When a (001) slab of Ag1 Au4 (C2/m) (12.3 Å film) is calculated with DFT (PBEsol), the near-Fermi-level density of states (DOS, window half-width ≈ 0.2 eV) is 0.292 states/eV per atom.